DFT results

When CuZr4C2N [#166] is calculated with r²SCAN, the zirconium 4d density of states at the Fermi energy per eV per zirconium atom is 0.72, the copper 3d density of states at the Fermi energy per eV per copper atom is 0.21, the carbon 2p density of states at the Fermi energy per eV per carbon atom is 0.13 and the nitrogen 2p density of states at the Fermi energy per eV per nitrogen atom is 0.22.
We ran r²SCAN on BaCu4SbAs2 [P4/mmm] and found that its barium 5d density of states at the Fermi energy per eV per barium atom is 0.19, its copper 3d density of states at the Fermi energy per eV per copper atom is 0.17, its antimony 5s density of states at the Fermi energy per eV per antimony atom is 0.014, its antimony 5p density of states at the Fermi energy per eV per antimony atom is 0.70, its arsenic 4s density of states at the Fermi energy per eV per arsenic atom is 0.017 and its arsenic 4p density of states at the Fermi energy per eV per arsenic atom is 0.46.
When Ta3Au [P4/mmm] is calculated with r²SCAN, the tantalum 5d density of states at the Fermi energy per eV per tantalum atom is 0.83 and the gold 5d density of states at the Fermi energy per eV per gold atom is 0.19.
We ran r2SCAN+rVV10 on Ag3Br3Cl2 [#8] and found that its silver 4d density of states at the Fermi energy per eV per silver atom is 0.15, its bromine 4p density of states at the Fermi energy per eV per bromine atom is 0.23 and its chlorine 3p density of states at the Fermi energy per eV per chlorine atom is 0.12.
When In2S [P31m] is calculated with r2SCAN+rVV10, the indium 5s density of states at the Fermi energy per eV per indium atom is 0.062, the indium 5p density of states at the Fermi energy per eV per indium atom is 0.067 and the sulfur 3p density of states at the Fermi energy per eV per sulfur atom is 0.062.
When Ga2Rh2HfMg [#164] is calculated with r²SCAN, the hafnium 5d density of states at the Fermi energy per eV per hafnium atom is 0.73, the rhodium 4d density of states at the Fermi energy per eV per rhodium atom is 0.57, the gallium 4s density of states at the Fermi energy per eV per gallium atom is 0.056 and the gallium 4p density of states at the Fermi energy per eV per gallium atom is 0.46.
We ran r²SCAN on AuNi6La12 [#204] and found that its lanthanum 5d density of states at the Fermi energy per eV per lanthanum atom is 0.88, its lanthanum 4f density of states at the Fermi energy per eV per lanthanum atom is 0.087, its nickel 3d density of states at the Fermi energy per eV per nickel atom is 0.23 and its gold 5d density of states at the Fermi energy per eV per gold atom is 0.076.
When BiZr5P2 [#140] is calculated with r²SCAN, the zirconium 4d density of states at the Fermi energy per eV per zirconium atom is 0.64, the bismuth 6s density of states at the Fermi energy per eV per bismuth atom is 0.009, the bismuth 6p density of states at the Fermi energy per eV per bismuth atom is 0.059 and the phosphorus 3p density of states at the Fermi energy per eV per phosphorus atom is 0.11.
When Cu2IrCa3 [#62] is calculated with r²SCAN, the calcium 3d density of states at the Fermi energy per eV per calcium atom is 0.42, the iridium 5d density of states at the Fermi energy per eV per iridium atom is 0.59 and the copper 3d density of states at the Fermi energy per eV per copper atom is 0.12.
When InCuEr [#189] is calculated with r²SCAN, the erbium 5d density of states at the Fermi energy per eV per erbium atom is 0.53, the copper 3d density of states at the Fermi energy per eV per copper atom is 0.059, the indium 5s density of states at the Fermi energy per eV per indium atom is 0.019 and the indium 5p density of states at the Fermi energy per eV per indium atom is 0.26.
We ran r2SCAN+rVV10 on Bi4Ag2Ba3 [#12] and found that its barium 5d density of states at the Fermi energy per eV per barium atom is 0.046, its silver 4d density of states at the Fermi energy per eV per silver atom is 0.020, its bismuth 6s density of states at the Fermi energy per eV per bismuth atom is 0.005 and its bismuth 6p density of states at the Fermi energy per eV per bismuth atom is 0.13.
We ran r²SCAN on InPdNi2Sc4 [#166] and found that its scandium 3d density of states at the Fermi energy per eV per scandium atom is 0.57, its nickel 3d density of states at the Fermi energy per eV per nickel atom is 0.43, its palladium 4d density of states at the Fermi energy per eV per palladium atom is 0.17, its indium 5s density of states at the Fermi energy per eV per indium atom is 0.024 and its indium 5p density of states at the Fermi energy per eV per indium atom is 0.23.